Calculated properties

Calculations on Cu2HgSnS4 in I-42m (-1% biaxial strain in the (001) plane) with DFT-r2SCAN yield a strain along the (001) plane normal of 1.340 %.

Calculations on ZrNi2Si2 in I4/mmm (+2% biaxial strain in the (001) plane) with DFT-r2SCAN yield a strain along the (001) plane normal of -1.982 %.

Calculations on Li$_4$Rb$_3$KTe$_4$ in I4mm (-1% isotropic strain within the (001) plane) with DFT-HSE06 yield a strain along the (001) plane normal of 0.931 %.

Calculations on V$_3$B$_2$ in P4/mbm (+0.8% isotropic strain within the (001) plane) with DFT-r2SCAN yield a strain along the (001) plane normal of -0.479 %.

With DFT-r2SCAN, we obtain for In$_2$Sr$_3$O$_6$ in I4/mmm (+0.75% isotropic strain within the (001) plane) a strain along the (001) plane normal of -0.502 %.

With DFT-r2SCAN, we obtain for PdPt$_4$MgSb in P4/mmm (+1.5% isotropic strain within the (001) plane) a strain along the (001) plane normal of -1.793 %.

Calculations on Mn2Co4SiGe in P4/mmm (+2% biaxial strain in the (001) plane) with DFT-r2SCAN yield a strain along the (001) plane normal of -1.976 %.

With DFT-HSE06, we obtain for UNa$_2$F$_8$ in I4/mmm (+3.6% isotropic strain within the (001) plane) a strain along the (001) plane normal of -1.409 %.

Calculations on β-BeO (+0.5% isotropic strain within the (001) plane) with DFT-PBEsol yield a strain along the (001) plane normal of -0.245 %.

With DFT-r2SCAN, we obtain for AlGaTe2 in P4/nmm (-1.5% biaxial strain in the (001) plane) a strain along the (001) plane normal of 0.700 %.

With DFT-PBEsol, we obtain for YMnFeGe2 in I-4m2 (-0.75% biaxial strain in the (001) plane) a strain along the (001) plane normal of 0.842 %.

With r2SCAN+D3(BJ), we obtain for Zr3Te2 in I4/mmm (+3% biaxial strain in the (001) plane) a strain along the (001) plane normal of -2.036 %.

With DFT-HSE06, we obtain for CdSiN$_2$ in I-42d (-2.4% isotropic strain within the (001) plane) a strain along the (001) plane normal of 3.212 %.

Calculations on rutile MgF$_2$ (-3% isotropic strain within the (001) plane) with DFT-r2SCAN yield a strain along the (001) plane normal of 2.097 %.

With DFT-r2SCAN, we obtain for SnZrSi$_2$O$_8$ in I-4 (+1.5% isotropic strain within the (001) plane) a strain along the (001) plane normal of -1.526 %.

Calculations on NaNbWO6 in P-421m (+1% biaxial strain in the (001) plane) with DFT-HSE06 yield a strain along the (001) plane normal of -0.849 %.

With DFT-PBEsol, we obtain for Mn$_2$BaGe$_2$ in I4/mmm (-1% isotropic strain within the (001) plane) a strain along the (001) plane normal of 1.460 %.

Calculations on Co$_2$RuMgC in P4/mmm (+3% isotropic strain within the (001) plane) with DFT-PBEsol yield a strain along the (001) plane normal of -1.154 %.

Calculations on CaIn2Te4 in I422 (-3% biaxial strain in the (001) plane) with DFT-HSE06 yield a strain along the (001) plane normal of 1.170 %.

With DFT-r2SCAN, we obtain for Co$_2$WNb$_2$Ti in I4mm (+1.5% isotropic strain within the (001) plane) a strain along the (001) plane normal of -1.153 %.

Calculations on SrCu4Sn2 in I4/mcm (+2.4% biaxial strain in the (001) plane) with DFT-r2SCAN yield a strain along the (001) plane normal of -1.002 %.

Calculations on Pt5CuP in P4/mmm (+1.5% biaxial strain in the (001) plane) with DFT-r2SCAN yield a strain along the (001) plane normal of -1.667 %.

Calculations on SnCdP$_2$ chalcopyrite (-3% isotropic strain within the (001) plane) with DFT-HSE06 yield a strain along the (001) plane normal of 3.300 %.

With DFT-PBEsol, we obtain for L10 PtCo (+4.5% isotropic strain within the (001) plane) a strain along the (001) plane normal of -5.212 %.

With DFT-r2SCAN, we obtain for Pt$_7$Ti in I4/mmm (-0.5% isotropic strain within the (001) plane) a strain along the (001) plane normal of 0.602 %.

Calculations on ZnHg$_2$CdTe$_4$ in I-4 (+0.8% isotropic strain within the (001) plane) with DFT-HSE06 yield a strain along the (001) plane normal of -1.001 %.

Calculations on In$_5$AgLa in P4/mmm (-0.75% isotropic strain within the (001) plane) with DFT-r2SCAN yield a strain along the (001) plane normal of 0.857 %.

With DFT-r2SCAN, we obtain for Nb5V2 in I4/mmm (-1.2% biaxial strain in the (001) plane) a strain along the (001) plane normal of 1.244 %.

With DFT-r2SCAN, we obtain for AgPt$_6$Zr in P4/mmm (+2.4% isotropic strain within the (001) plane) a strain along the (001) plane normal of -2.998 %.

Calculations on LuScSi in I4/mmm (-2% biaxial strain in the (001) plane) with DFT-r2SCAN yield a strain along the (001) plane normal of 0.780 %.

Calculations on Li2SrNb2O7 in I4/mmm (-0.5% biaxial strain in the (001) plane) with DFT-HSE06 yield a strain along the (001) plane normal of 0.684 %.

With DFT-r2SCAN, we obtain for Zn$_3$Hg$_2$Te$_5$ in I-4m2 (-3% isotropic strain within the (001) plane) a strain along the (001) plane normal of 3.477 %.